Computed values

At the r²SCAN+rVV10 level, Ba1 S2 Se1 Zr1 (P4/mmm) shows a shortest Zr–S distance of 2.50 Å, a shortest Zr–Se distance of 2.64 Å and a shortest Ba–Se distance of 3.54 Å.

At the r2SCAN level, Au1 Cs2 F6 (I4/mmm) shows a shortest Au–F distance of 1.92 Å and a shortest Cs–F distance of 3.19 Å.

According to r2SCAN, Al5 Nb1 Ru6 (Cmmm) has a shortest Ru–Al distance of 2.57 Å and a shortest Nb–Ru distance of 2.64 Å.

At the r2SCAN level, Dy1 In4 Pt4 (P63/mmc) shows a shortest Pt–In distance of 2.74 Å and a shortest Dy–Pt distance of 2.98 Å.

At the r2SCAN level, Mn1 Ni14 W1 (P4/mmm) shows a distance between nearest nickel atoms of 2.46 Å, a shortest Mn–Ni distance of 2.50 Å and a shortest W–Ni distance of 2.50 Å.

At the r²SCAN+rVV10 level, gallium trichloride (GaCl3) (C2/m) shows a shortest Ga–Cl distance of 2.11 Å.

According to r2SCAN, Hf2TiP2 (P4/mbm) has a shortest Hf–P distance of 2.59 Å and a shortest Ti–P distance of 2.59 Å.

According to r2SCAN, Pt2NiIn (P4/mmm) has a shortest Pt–In distance of 2.76 Å and a shortest Pt–Ni distance of 2.76 Å.